NiSi2(111)-Si surface carrying an atomic O adlayer, 1.15 nm² surface supercell by rev-vdW-DF2 (remark: not checked against measurements; the surface itself rearranges; at best metastable in rev-vdW-DF2; may be far too high, as forms that rebuild the surface were set aside) -> mean formation energy per adsorbate (11.3 per nm², against O2(g)) -3.05 eV, mean formation energy per adsorbate (13.0 per nm², against O2(g)) -2.60 eV
an adlayer of atomic Br on Si-terminated HfSi(210) (axes b < c < a), 1.07 nm² cell by RPBE//rev-vdW-DF2 (remark: not checked against measurements) -> mean formation energy per adsorbate (7.5 per nm², against Br2(g)) -1.37 eV, mean formation energy per adsorbate (8.4 per nm², against Br2(g)) -1.22 eV, mean formation energy per adsorbate (9.4 per nm², against Br2(g)) -1.03 eV
atomic Co adsorbed on Co/Si-terminated CoSi(100), 1.17 nm² surface supercell by RPBE//rev-vdW-DF2 (remark: not checked against measurements) -> mean formation energy per adsorbate (0.9 per nm², against Co(s)) 0.96 eV, mean formation energy per adsorbate (20.5 per nm², against Co(s)) 0.28 eV, mean formation energy per adsorbate (23.0 per nm², against Co(s)) 0.39 eV
an adlayer of atomic Cl on Si-terminated tetragonal WSi2(112), 1.24 nm² cell by r2SCAN+rVV10//rev-vdW-DF2 (remark: not checked against measurements) -> mean formation energy per adsorbate (0.8 per nm², against Cl2(g)) -2.62 eV, mean formation energy per adsorbate (3.2 per nm², against Cl2(g)) -2.53 eV, mean formation energy per adsorbate (4.8 per nm², against Cl2(g)) -2.47 eV
adlayer of Cp on Si-terminated hexagonal MoSi2(10-11), 1.78 nm² surface supercell by r2SCAN+rVV10//rev-vdW-DF2 (remark: not checked against measurements; the surface itself rearranges) -> mean formation energy per adsorbate (2.2 per nm², against CH4(g) and H2(g)) 6.11 eV, mean formation energy per adsorbate (2.8 per nm², against CH4(g) and H2(g)) 6.24 eV, mean formation energy per adsorbate (3.4 per nm², against CH4(g) and H2(g)) 6.24 eV, mean formation energy per adsorbate (3.9 per nm², against CH4(g) and H2(g)) 6.34 eV, mean formation energy per adsorbate (4.5 per nm², against CH4(g) and H2(g)) 6.41 eV, mean formation energy per adsorbate (5.6 per nm², against CH4(g) and H2(g)) 6.91 eV
adlayer of EtCp on Al/Ir-terminated IrAl(110), 1.79 nm² surface supercell by optB88-vdW//rev-vdW-DF2 (remark: not checked against measurements) -> mean formation energy per adsorbate (0.6 per nm², against CH4(g) and H2(g)) 5.73 eV, mean formation energy per adsorbate (1.1 per nm², against CH4(g) and H2(g)) 5.79 eV, mean formation energy per adsorbate (1.7 per nm², against CH4(g) and H2(g)) 5.79 eV, mean formation energy per adsorbate (2.2 per nm², against CH4(g) and H2(g)) 5.81 eV, mean formation energy per adsorbate (2.8 per nm², against CH4(g) and H2(g)) 6.03 eV, mean formation energy per adsorbate (3.9 per nm², against CH4(g) and H2(g)) 6.25 eV
an adlayer of atomic Cl on Al-terminated Al3Ta(110), 1.4 nm² cell by r2SCAN+rVV10//rev-vdW-DF2 (remark: not checked against measurements; the surface itself rearranges; at best metastable in rev-vdW-DF2; lies above a mixture of thinner and denser layers in rev-vdW-DF2; may be far too high, as forms that rebuild the surface were set aside) -> mean formation energy per adsorbate (10.8 per nm², against Cl2(g)) -2.08 eV, mean formation energy per adsorbate (11.5 per nm², against Cl2(g)) -2.00 eV
CoSi2(111)-Si surface carrying an atomic F adlayer, 1.12 nm² surface supercell by optB88-vdW//rev-vdW-DF2 (remark: not checked against measurements; lies above a mixture of thinner and denser layers in rev-vdW-DF2) -> mean formation energy per adsorbate (3.6 per nm², against F2(g)) -3.91 eV, mean formation energy per adsorbate (5.4 per nm², against F2(g)) -3.95 eV
surface-bound N(CH3)2 on the mixed Si/Ti-terminated (0001) plane of Ti5Si3, 1.44 nm² surface supercell by r2SCAN+rVV10//rev-vdW-DF2 (remark: not checked against measurements; run without spin, with rev-vdW-DF2's change with spin added) -> mean formation energy per adsorbate (4.2 per nm², against CH4(g), NH3(g) and H2(g)) 0.88 eV
an adlayer of atomic N on Si-terminated TaSi2(10-12), 1.53 nm² cell by rev-vdW-DF2 (remark: not checked against measurements) -> mean formation energy per adsorbate (0.7 per nm², against N2(g)) -1.39 eV, mean formation energy per adsorbate (2.0 per nm², against N2(g)) -1.34 eV
(CH3)3CN adlayer on Si-terminated Mo5Si3(110), 1.68 nm² surface supercell by rev-vdW-DF2 (remark: not checked against measurements; the surface itself rearranges; at best metastable in rev-vdW-DF2; a forced packing, past saturation) -> mean formation energy per adsorbate (5.4 per nm², against CH4(g), NH3(g) and H2(g)) 3.47 eV
ruthenium (0001) surface with adsorbed CHC, 1.02 nm² surface supercell by r2SCAN+rVV10//rev-vdW-DF2 (remark: at best metastable in rev-vdW-DF2) -> mean formation energy per adsorbate (9.8 per nm², against CH4(g) and H2(g)) 3.42 eV
Br adatom overlayer on Hf/N-terminated HfN(100), 1.03 nm² surface supercell by RPBE//rev-vdW-DF2 (remark: not checked against measurements; the surface itself rearranges; at best metastable in rev-vdW-DF2; a forced packing, past saturation; the program warned about an electronic state) -> mean formation energy per adsorbate (10.7 per nm², against Br2(g)) -1.27 eV
molybdenum (111) surface with adsorbed BH, 1.2 nm² surface supercell by RPBE//rev-vdW-DF2 (remark: lies above a mixture of thinner and denser layers in rev-vdW-DF2) -> mean formation energy per adsorbate (2.5 per nm², against BH3(g) and H2(g)) -1.82 eV
an adlayer of SiF on Si-terminated C54-TiSi2(111), 1.36 nm² cell by optB88-vdW//rev-vdW-DF2 (remark: not checked against measurements; the surface itself rearranges; lies above a mixture of thinner and denser layers in rev-vdW-DF2) -> mean formation energy per adsorbate (2.9 per nm², against HF(g), SiH4(g) and H2(g)) -1.36 eV, mean formation energy per adsorbate (10.3 per nm², against HF(g), SiH4(g) and H2(g)) -1.27 eV
an adlayer of atomic P on Al-terminated θ-CuAl2(001), 1.46 nm² cell by optB88-vdW//rev-vdW-DF2 (remark: not checked against measurements; the surface itself rearranges; at best metastable in rev-vdW-DF2; may be far too high, as forms that rebuild the surface were set aside) -> mean formation energy per adsorbate (14.4 per nm², against PH3(g) and H2(g)) -0.39 eV
an adlayer of ZrCp on Si-terminated ZrSi2(021) (axes c < a < b), 1.53 nm² cell by RPBE//rev-vdW-DF2 (remark: not checked against measurements; at best metastable in rev-vdW-DF2; a forced packing, past saturation) -> mean formation energy per adsorbate (6.6 per nm², against Zr(s), CH4(g) and H2(g)) 6.95 eV
an adlayer of atomic N on Ni/Si-terminated NiSi(111), 1.16 nm² cell by r2SCAN+rVV10//rev-vdW-DF2 (remark: not checked against measurements; the surface itself rearranges; at best metastable in rev-vdW-DF2; lies above a mixture of thinner and denser layers in rev-vdW-DF2; may be far too high, as forms that rebuild the surface were set aside) -> mean formation energy per adsorbate (13.0 per nm², against N2(g)) -0.64 eV
adsorbed N atoms on the Ru/Si-terminated RuSi(110) facet, CsCl prototype, 0.97 nm² surface supercell by r2SCAN+rVV10//rev-vdW-DF2 (remark: not checked against measurements) -> mean formation energy per adsorbate (1.0 per nm², against N2(g)) -0.17 eV
O/δ-Ni2Si(100), Ni-terminated, axes b < a < c, 1.05 nm² surface supercell by rev-vdW-DF2 (remark: not checked against measurements; the surface itself rearranges) -> mean formation energy per adsorbate (7.6 per nm², against O2(g)) -2.50 eV, mean formation energy per adsorbate (9.6 per nm², against O2(g)) -2.46 eV
Al3Ti(110)-Al surface carrying an atomic H adlayer, 1.4 nm² surface supercell by rev-vdW-DF2 (remark: not checked against measurements; the surface itself rearranges) -> mean formation energy per adsorbate (23.6 per nm², against H2(g)) -0.06 eV
adlayer of atomic N on N-terminated ε-TaN(10-11), 1.12 nm² surface supercell by r2SCAN+rVV10//rev-vdW-DF2 (remark: not checked against measurements; the surface itself rearranges; at best metastable in rev-vdW-DF2; a forced packing, past saturation; may be far too high, as forms that rebuild the surface were set aside) -> mean formation energy per adsorbate (12.5 per nm², against N2(g)) 0.95 eV
CHC adlayer on Si-terminated Mo3Si(110), 1.35 nm² surface supercell by r2SCAN+rVV10//rev-vdW-DF2 (remark: not checked against measurements; the surface itself rearranges) -> mean formation energy per adsorbate (7.4 per nm², against CH4(g) and H2(g)) 3.25 eV, mean formation energy per adsorbate (8.1 per nm², against CH4(g) and H2(g)) 3.39 eV, mean formation energy per adsorbate (8.9 per nm², against CH4(g) and H2(g)) 3.51 eV, mean formation energy per adsorbate (11.8 per nm², against CH4(g) and H2(g)) 3.79 eV
H/ScSi(010) (adatom layer, Sc/Si-terminated surface, c < a < b), 1.16 nm² surface supercell by r2SCAN+rVV10//rev-vdW-DF2 (remark: not checked against measurements) -> mean formation energy per adsorbate (13.8 per nm², against H2(g)) -0.13 eV, mean formation energy per adsorbate (16.3 per nm², against H2(g)) -0.05 eV, mean formation energy per adsorbate (20.6 per nm², against H2(g)) 0.05 eV
NH adlayer on Si-terminated NbSi2(10-12), 1.53 nm² surface supercell by optB88-vdW//rev-vdW-DF2 (remark: not checked against measurements; the surface itself rearranges) -> mean formation energy per adsorbate (16.3 per nm², against NH3(g) and H2(g)) -0.48 eV, mean formation energy per adsorbate (17.6 per nm², against NH3(g) and H2(g)) -0.34 eV
adlayer of CoCp on Co(0001), 1.33 nm² surface supercell by rev-vdW-DF2 (remark: not checked against measurements; at best metastable in rev-vdW-DF2) -> mean formation energy per adsorbate (3.8 per nm², against Co(s), CH4(g) and H2(g)) 5.47 eV
NH adlayer on the Mo/N-terminated β-Mo2N(001) surface, 1.08 nm² surface supercell by rev-vdW-DF2 (remark: not checked against measurements; at best metastable in rev-vdW-DF2) -> mean formation energy per adsorbate (14.8 per nm², against NH3(g) and H2(g)) 0.37 eV
Ir(211) with an adlayer of N atoms, 1.09 nm² surface supercell by rev-vdW-DF2 (remark: the surface itself rearranges) -> mean formation energy per adsorbate (11.0 per nm², against N2(g)) 0.22 eV, mean formation energy per adsorbate (13.7 per nm², against N2(g)) 0.51 eV, mean formation energy per adsorbate (16.4 per nm², against N2(g)) 0.75 eV, mean formation energy per adsorbate (17.4 per nm², against N2(g)) 0.81 eV
surface-bound Al(CH3) on the mixed Al/Co-terminated (110) plane of CoAl, 0.91 nm² surface supercell by RPBE//rev-vdW-DF2 (remark: not checked against measurements) -> mean formation energy per adsorbate (1.1 per nm², against Al(s), CH4(g) and H2(g)) -0.63 eV, mean formation energy per adsorbate (2.2 per nm², against Al(s), CH4(g) and H2(g)) -0.65 eV, mean formation energy per adsorbate (3.3 per nm², against Al(s), CH4(g) and H2(g)) -0.63 eV, mean formation energy per adsorbate (4.4 per nm², against Al(s), CH4(g) and H2(g)) -0.64 eV, mean formation energy per adsorbate (6.6 per nm², against Al(s), CH4(g) and H2(g)) -0.54 eV, mean formation energy per adsorbate (7.7 per nm², against Al(s), CH4(g) and H2(g)) -0.38 eV
Pt(111) bearing a Cp adlayer, 1.69 nm² surface supercell by RPBE//rev-vdW-DF2 (remark: not checked against measurements; a forced packing, past saturation) -> mean formation energy per adsorbate (4.7 per nm², against CH4(g) and H2(g)) 7.74 eV
OH-covered Si-terminated IrSi(011) (cell axes b < a < c), 1.57 nm² surface supercell by r2SCAN+rVV10//rev-vdW-DF2 (remark: not checked against measurements; the surface itself rearranges) -> mean formation energy per adsorbate (10.2 per nm², against H2O(g) and H2(g)) -0.84 eV
an adlayer of Cp on Al/Ni-terminated NiAl(110), 1.64 nm² cell by r2SCAN+rVV10//rev-vdW-DF2 (remark: not checked against measurements) -> mean formation energy per adsorbate (0.6 per nm², against CH4(g) and H2(g)) 5.92 eV, mean formation energy per adsorbate (1.2 per nm², against CH4(g) and H2(g)) 5.96 eV, mean formation energy per adsorbate (1.8 per nm², against CH4(g) and H2(g)) 6.05 eV, mean formation energy per adsorbate (2.4 per nm², against CH4(g) and H2(g)) 6.13 eV, mean formation energy per adsorbate (3.0 per nm², against CH4(g) and H2(g)) 6.27 eV, mean formation energy per adsorbate (4.3 per nm², against CH4(g) and H2(g)) 6.42 eV